Computed values

Q: What does HSE06 give for Nd(La) in LaCuO₃ in Ama2, orthorhombic (1 in every 6 substituted)?
A: The computed energy of the lowest unoccupied state relative to the highest occupied state is 1.892 eV, the net spin magnetisation per cell is 3 Bohr magnetons and the largest local magnetic moment (spin contribution) is 2.867 Bohr magnetons.

Task: estimate the HSE06 result for Ag(Mo) in α-MoO₃ (doped with 12.5% silver).
Answer: computed energy of the lowest unoccupied state relative to the highest occupied state 1.062 eV, net spin magnetisation per cell 2.997 Bohr magnetons and largest local magnetic moment (spin contribution) 0.906 Bohr magnetons

Task: estimate the LDA result for Rh substituting for Pt in PtSSe in R-3m (1 in 8).
Answer: computed energy of the lowest unoccupied state relative to the highest occupied state 0.000 eV

Task: estimate the HISS result for Fe(Cu) in kapellasite (H₆Cu₃ZnO₆Cl₂) (1 in every 6 substituted).
Answer: computed energy of the lowest unoccupied state relative to the highest occupied state 2.879 eV, net spin magnetisation per cell 9 Bohr magnetons and largest local magnetic moment (spin contribution) 3.567 Bohr magnetons

Task: estimate the RS-DDH result for Ce(Ca) in CaF₂ in Pnma, orthorhombic (1 in every 8 substituted).
Answer: computed energy of the lowest unoccupied state relative to the highest occupied state 2.928 eV, net spin magnetisation per cell 2 Bohr magnetons and largest local magnetic moment (spin contribution) 1.468 Bohr magnetons

Task: estimate the N12-SX result for neutral V(Sb) (site 5 of 7) in In₂Al₆AsSb₇ in P3m1, trigonal (periodic cell with 48 atoms).
Answer: computed energy of the lowest unoccupied state relative to the highest occupied state 0.000 eV

Q: What does DSH give for Co substituting for Si in SiN2 in Pa-3 (1 in 16)?
A: The computed energy of the lowest unoccupied state relative to the highest occupied state is 3.405 eV, the net spin magnetisation per cell is 1 Bohr magnetons and the largest local magnetic moment (spin contribution) is 1.582 Bohr magnetons.

Q: What does GGA-PBEsol give for neutral V(S) (site 1 of 4) in Sn₃PtS₆Te₂ in Cm, monoclinic (periodic cell with 24 atoms)?
A: The computed energy of the lowest unoccupied state relative to the highest occupied state is 0.061 eV.

Q: What does HSE06+D3(BJ) give for neutral Tiᵢ in Hf₃TiS₄Se₄ in P3̄m1, trigonal (periodic cell with 36 atoms)?
A: The computed energy of the lowest unoccupied state relative to the highest occupied state is 0.000 eV.

Task: estimate the rev-vdW-DF2 result for TiSn3S5Se3 in Pm.
Answer: computed energy of the lowest unoccupied state relative to the highest occupied state 0.000 eV

Q: What does HSE06 give for neutral Y(Au) in Ba₂YAuO₆ in Fm3̄m, cubic (periodic cell with 40 atoms)?
A: The computed energy of the lowest unoccupied state relative to the highest occupied state is 0.000 eV.

Q: What does GGA-PBEsol give for neutral Cu(S) in CsCu₃S₂ in P3̄m1, trigonal (periodic cell with 36 atoms)?
A: The computed energy of the lowest unoccupied state relative to the highest occupied state is 0.282 eV.